Computed values

## reaction Ru(EtCp)2* + O* → Ru(cyclo[C(CHCH3)CHCHCHCH])(EtCp)* + OH* on Ru(0001) precovered with 7.5 O per nm², 1.59 nm² cell
harmonic transition-state theory on rev-vdW-DF2 results
remark: this method missed its lab check on clean surfaces' barriers; may be too fast, as any rise to the separated fragments isn't counted
lg(k$_{f}$/s⁻¹) at 200 °C, site-normalised, unit coverages: -2.7
lg(k$_{f}$/s⁻¹) at 300 °C, site-normalised, unit coverages: 0.1
lg(k$_{f}$/s⁻¹) at 400 °C, site-normalised, unit coverages: 2.1

## reaction Al(CH3CH(CH2)CH3)* + H* → Al* + CH3CH(CH3)CH3* on Al-terminated θ-CuAl2(001)
harmonic transition-state theory on r2SCAN+rVV10//rev-vdW-DF2 results
remark: the same calculation in rev-vdW-DF2 missed its lab check on barriers; a lower minimum lies just before the saddle
lg(k$_{f}$/s⁻¹) at 200 °C, site-normalised, unit coverages: -2.7
lg(k$_{f}$/s⁻¹) at 300 °C, site-normalised, unit coverages: 0.0
lg(k$_{f}$/s⁻¹) at 400 °C, site-normalised, unit coverages: 1.9

## *CHCHC → *CCHC + *H over Ir(211)
harmonic transition-state theory on RPBE//rev-vdW-DF2 results
log10(k$_{f}$/s⁻¹) at 200 °C: 0.3
log10(k$_{f}$/s⁻¹) at 300 °C: 2.6
log10(k$_{f}$/s⁻¹) at 400 °C: 4.2
log10 k$_{b}$ (s⁻¹ per site, unit coverages) at 300 °C: 5.1

## the reaction Pt(CH3)* + O* → Pt(CH2)* + OH* on Pt(111)
harmonic transition-state theory on rev-vdW-DF2 results
remark: this method missed its lab check on barriers
lg(k$_{f}$/s⁻¹) at 200 °C, site-normalised, unit coverages: -2.5
lg(k$_{f}$/s⁻¹) at 300 °C, site-normalised, unit coverages: 0.0
lg(k$_{f}$/s⁻¹) at 400 °C, site-normalised, unit coverages: 1.8
log10 k$_{b}$ (s⁻¹ per site, unit coverages) at 300 °C: 1.6

## reaction Al(CH$_{3}$)$_{2}$Cl* + TaBr$_{5}$* → Al(CH$_{3}$)$_{2}$BrCl* + TaBr$_{4}$* on the Al-terminated Al$_{3}$Ta(110) surface
harmonic transition-state theory on optB88-vdW//rev-vdW-DF2 results
remark: the same calculation in rev-vdW-DF2 missed its lab check on barriers; further bonds break past the saddle
lg(k$_{f}$/s⁻¹) at 200 °C, site-normalised, unit coverages: 3.8
lg(k$_{f}$/s⁻¹) at 300 °C, site-normalised, unit coverages: 5.3
lg(k$_{f}$/s⁻¹) at 400 °C, site-normalised, unit coverages: 6.3
log10 k$_{b}$ (s⁻¹ per site, unit coverages) at 300 °C: -4.3

## the reaction MoH(CO)* → MoH* + CO* on Mo(110)
harmonic transition-state theory on rev-vdW-DF2 results
remark: this method missed its lab check on barriers
log10(k$_{f}$/s⁻¹) at 200 °C: 6.5
log10(k$_{f}$/s⁻¹) at 300 °C: 7.7
log10(k$_{f}$/s⁻¹) at 400 °C: 8.6
log10 k$_{b}$ (s⁻¹ per site, unit coverages) at 300 °C: 11.6

## reaction (Cp)* → cyclo[CCHCHCHCH]* + H* on Rh(111) precovered with 9.9 O per nm², 1.01 nm² cell
harmonic transition-state theory on RPBE//rev-vdW-DF2 results
remark: the layer rearranges into a higher form than its reference, and a lower one may exist; the search may have missed a lower arrangement of the layer
log10(k$_{f}$/s⁻¹) at 200 °C: 0.6
log10(k$_{f}$/s⁻¹) at 300 °C: 3.0
log10(k$_{f}$/s⁻¹) at 400 °C: 4.6
log10 k$_{b}$ (s⁻¹ per site, unit coverages) at 300 °C: 11.8

## scission of surface-bound Al(C$_{2}$H$_{5}$)$_{3}$F into surface-bound Al(C$_{2}$H$_{5}$)$_{2}$F and C$_{2}$H$_{5}$ on the Al/Ir termination of IrAl(110)
harmonic transition-state theory on RPBE//rev-vdW-DF2 results
remark: a bond is so stretched that an adsorbate may be little more than its pieces
log10(k$_{f}$/s⁻¹) at 200 °C: 13.0
log10(k$_{f}$/s⁻¹) at 300 °C: 13.1
log10(k$_{f}$/s⁻¹) at 400 °C: 13.1

## surface reaction CCN(ads) → CN(ads) + C(ads) on Si-terminated IrSi(011) (lattice constants b < a < c)
harmonic transition-state theory on RPBE//rev-vdW-DF2 results
log10(k$_{f}$/s⁻¹) at 200 °C: -3.9
log10(k$_{f}$/s⁻¹) at 300 °C: -1.0
log10(k$_{f}$/s⁻¹) at 400 °C: 1.1
log10 k$_{b}$ (s⁻¹ per site, unit coverages) at 300 °C: 4.0

## Rh(CH$_{3}$)(CO)$_{2}$* + H* → Rh(CO)$_{2}$* + CH$_{4}$* step on the (110) surface of RhAl with mixed Al/Rh termination
harmonic transition-state theory on RPBE//rev-vdW-DF2 results
lg(k$_{f}$/s⁻¹) at 200 °C, site-normalised, unit coverages: 6.4
lg(k$_{f}$/s⁻¹) at 300 °C, site-normalised, unit coverages: 7.6
lg(k$_{f}$/s⁻¹) at 400 °C, site-normalised, unit coverages: 8.5
log10 k$_{b}$ (s⁻¹ per site, unit coverages) at 300 °C: -1.8

## the reaction SiHCH3* → SiCH3* + H* on Co/Si-terminated CoSi2(110)
harmonic transition-state theory on rev-vdW-DF2 results
remark: this method missed its lab check on barriers
log10(k$_{f}$/s⁻¹) at 200 °C: 11.8
log10(k$_{f}$/s⁻¹) at 300 °C: 12.1
log10(k$_{f}$/s⁻¹) at 400 °C: 12.3
log10 k$_{b}$ (s⁻¹ per site, unit coverages) at 300 °C: 8.6

## AlH(CH$_{3}$)Cl* dissociation to AlH(CH$_{3}$)* + Cl* on the NiAl(110) surface exposing both Al and Ni
harmonic transition-state theory on r2SCAN+rVV10//rev-vdW-DF2 results
remark: the same calculation in rev-vdW-DF2 missed its lab check on barriers
log10(k$_{f}$/s⁻¹) at 200 °C: 7.6
log10(k$_{f}$/s⁻¹) at 300 °C: 8.5
log10(k$_{f}$/s⁻¹) at 400 °C: 9.2
log10 k$_{b}$ (s⁻¹ per site, unit coverages) at 300 °C: 11.1
log10 of the reactive uptake coefficient per gas-surface collision at T = 300 °C: 0.0

## elementary step BH$_{2}$OCH(CH$_{2}$N(CH$_{3}$)$_{2}$)(CH$_{3}$)* → BH$_{2}$* + dmap* over Cu(111), dmap: 1-dimethylamino-2-propoxide
harmonic transition-state theory on rev-vdW-DF2 results
remark: this method missed its lab check on barriers
log10(k$_{f}$/s⁻¹) at 200 °C: 0.8
log10(k$_{f}$/s⁻¹) at 300 °C: 2.9
log10(k$_{f}$/s⁻¹) at 400 °C: 4.4
log10 k$_{b}$ (s⁻¹ per site, unit coverages) at 300 °C: 9.7
log10 of the reactive uptake coefficient per gas-surface collision at T = 300 °C: -9.2

## the reaction CH3NH* → CH3* + NH* on Si-terminated tetragonal MoSi2(112)
harmonic transition-state theory on r2SCAN+rVV10//rev-vdW-DF2 results
remark: the same calculation in rev-vdW-DF2 missed its lab check on barriers
log10(k$_{f}$/s⁻¹) at 200 °C: -9.8
log10(k$_{f}$/s⁻¹) at 300 °C: -5.8
log10(k$_{f}$/s⁻¹) at 400 °C: -2.9
log10 k$_{b}$ (s⁻¹ per site, unit coverages) at 300 °C: -13.4

## reaction Ti(CH3CH(CH3)O)3(NH)* → Ti(CH3CH(CH3)O)3N* + H* on N/Ti-terminated TiN(100)
harmonic transition-state theory on optB88-vdW//rev-vdW-DF2 results
remark: the same calculation in rev-vdW-DF2 missed its lab check on barriers
log10(k$_{f}$/s⁻¹) at 200 °C: -2.7
log10(k$_{f}$/s⁻¹) at 300 °C: 0.0
log10(k$_{f}$/s⁻¹) at 400 °C: 1.9
log10 k$_{b}$ (s⁻¹ per site, unit coverages) at 300 °C: 6.9

## reaction SiI* + H* → HI* + Si* on Ni/Si-terminated NiSi(111)
harmonic transition-state theory on optB88-vdW//rev-vdW-DF2 results
remark: the same calculation in rev-vdW-DF2 missed its lab check on barriers
lg(k$_{f}$/s⁻¹) at 200 °C, site-normalised, unit coverages: -4.1
lg(k$_{f}$/s⁻¹) at 300 °C, site-normalised, unit coverages: -1.1
lg(k$_{f}$/s⁻¹) at 400 °C, site-normalised, unit coverages: 1.0
log10 k$_{b}$ (s⁻¹ per site, unit coverages) at 300 °C: 11.4